First-principles data

* mercury antimonide HgSb2, (110) slab, about 10 Å thick, with As for the outermost Sb: PBEsol average nearest-neighbor distance ⟨dNN⟩ 2.707 Å, thickness between the outermost atoms 7.934 Å, nearest-neighbour distance from a substitution site to the rest of the slab 2.648 Å
* trigonal cesium rubidium cadmium phosphide CsRbCd2P2 (11-20) surface (P-3m1, No. 164), 8.8 Å film: HSE06 average nearest-neighbor distance ⟨dNN⟩ 2.795 Å, slab thickness d between the centres of the outermost atoms 7.945 Å, shortest interatomic distance 2.391 Å
* MgCuP (F-43m), (110) surface, 10.2 Å film: HSE06 average nearest-neighbor distance ⟨dNN⟩ 2.467 Å, slab thickness d between the centres of the outermost atoms 8.390 Å, shortest interatomic distance 2.391 Å
* hexagonal ZrTi5 intermetallic (P-62m, No. 189), (10-10) facet, 13.3 Å film: r2SCAN average nearest-neighbor distance ⟨dNN⟩ 2.863 Å, slab thickness d between the centres of the outermost atoms 11.80 Å, shortest interatomic distance 2.812 Å
* ZrO2 (C2/m), (110) surface, 9.0 Å film: HSE06 average nearest-neighbor distance ⟨dNN⟩ 1.999 Å, slab thickness d between the centres of the outermost atoms 7.608 Å, shortest interatomic distance 1.946 Å
* TaNbW6 (Imm2), (010) surface, 11.2 Å film: r2SCAN average nearest-neighbor distance ⟨dNN⟩ 2.718 Å, slab thickness d between the centres of the outermost atoms 9.109 Å, shortest interatomic distance 2.669 Å
* tetragonal Ni2CaSiAs (100) surface (I4mm, No. 107), 4.0 Å film: r2SCAN average nearest-neighbor distance ⟨dNN⟩ 2.346 Å, slab thickness d between the centres of the outermost atoms 2.606 Å, shortest interatomic distance 2.227 Å
* trigonal SrAu2Ga2Sn intermetallic (P-3m1, No. 164), (11-20) facet, 4.5 Å film: r2SCAN average nearest-neighbor distance ⟨dNN⟩ 2.741 Å, slab thickness d between the centres of the outermost atoms 3.408 Å, shortest interatomic distance 2.552 Å
* tetragonal lanthanum rhodium aluminum germanide La2RhAl4Ge2 (100) surface (I4/mmm, No. 139), 4.3 Å film: r2SCAN average nearest-neighbor distance ⟨dNN⟩ 2.651 Å, slab thickness d between the centres of the outermost atoms 2.981 Å, shortest interatomic distance 2.486 Å
* cubic FeRhPdZn intermetallic (F-43m, No. 216), (110) facet, 4.2 Å film: r2SCAN average nearest-neighbor distance ⟨dNN⟩ 2.512 Å, slab thickness d between the centres of the outermost atoms 2.419 Å, shortest interatomic distance 2.460 Å
* tetragonal Ag9Cu intermetallic (P4/mmm, No. 123), (101) facet, 11.3 Å film: r2SCAN average nearest-neighbor distance ⟨dNN⟩ 2.779 Å, slab thickness d between the centres of the outermost atoms 10.68 Å, shortest interatomic distance 2.609 Å
* tetragonal FeIr2Pt intermetallic (I-4m2, No. 119), (100) facet, 7.6 Å film: PBEsol average nearest-neighbor distance ⟨dNN⟩ 2.586 Å, slab thickness d between the centres of the outermost atoms 5.722 Å, shortest interatomic distance 2.527 Å
* tetragonal TaRuCo2 intermetallic (I4/mmm, No. 139), (100) facet, 7.4 Å film: PBEsol average nearest-neighbor distance ⟨dNN⟩ 2.489 Å, slab thickness d between the centres of the outermost atoms 5.522 Å, shortest interatomic distance 2.467 Å
* tetragonal HfTaAg intermetallic (P4/nmm, No. 129), (101) facet, 12.8 Å film: r2SCAN average nearest-neighbor distance ⟨dNN⟩ 2.821 Å, slab thickness d between the centres of the outermost atoms 11.89 Å, shortest interatomic distance 2.673 Å
* tetragonal LaAu2ZnAl intermetallic (I-4m2, No. 119), (100) facet, 4.2 Å film: r2SCAN average nearest-neighbor distance ⟨dNN⟩ 2.678 Å, slab thickness d between the centres of the outermost atoms 2.303 Å, shortest interatomic distance 2.561 Å
* SrZn2 (P6/mmm), (11-20) surface, 11.1 Å film: r2SCAN average nearest-neighbor distance ⟨dNN⟩ 2.791 Å, slab thickness d between the centres of the outermost atoms 8.925 Å, shortest interatomic distance 2.491 Å
* Pt4AgCu5 intermetallic, (101) slab, about 8 Å thick ({501} on the underlying tetragonal axes), with Ru for the outermost Cu: PBEsol average nearest-neighbor distance ⟨dNN⟩ 2.530 Å, thickness between the outermost atoms 7.944 Å, nearest-neighbour distance from a substitution site to the rest of the slab 2.469 Å
* hexagonal NbNi2Al intermetallic (P6_3/mmc, No. 194), (11-20) facet, 10.0 Å film: r2SCAN average nearest-neighbor distance ⟨dNN⟩ 2.427 Å, slab thickness d between the centres of the outermost atoms 8.210 Å, shortest interatomic distance 2.351 Å
* hexagonal WRh3 intermetallic (P6_3/mmc, No. 194), (10-10) facet, 4.7 Å film: r2SCAN average nearest-neighbor distance ⟨dNN⟩ 2.571 Å, slab thickness d between the centres of the outermost atoms 2.986 Å, shortest interatomic distance 2.549 Å
* tetragonal LiNaSeO4 (100) surface (I-4, No. 82), 5.3 Å film: HSE06 average nearest-neighbor distance ⟨dNN⟩ 1.761 Å, slab thickness d between the centres of the outermost atoms 3.246 Å, shortest interatomic distance 1.632 Å
* orthorhombic LaFeAl4 intermetallic (Pmma, No. 51), (001) facet, 20.7 Å film: r2SCAN average nearest-neighbor distance ⟨dNN⟩ 2.554 Å, slab thickness d between the centres of the outermost atoms 19.19 Å, shortest interatomic distance 2.300 Å
* tetragonal RuIr4 intermetallic (I4/m, No. 87), (110) facet, 12.8 Å film: r2SCAN average nearest-neighbor distance ⟨dNN⟩ 2.629 Å, slab thickness d between the centres of the outermost atoms 11.65 Å, shortest interatomic distance 2.568 Å
* Hf5NbIn2 (I4/mmm), (100) surface, 4.3 Å film: r2SCAN average nearest-neighbor distance ⟨dNN⟩ 2.937 Å, slab thickness d between the centres of the outermost atoms 2.827 Å, shortest interatomic distance 2.835 Å
* monoclinic BaS2 (barium disulfide) (C2/c, No. 15), (010) facet, 4.7 Å film: PBEsol average nearest-neighbor distance ⟨dNN⟩ 2.410 Å, slab thickness d between the centres of the outermost atoms 2.911 Å, shortest interatomic distance 2.095 Å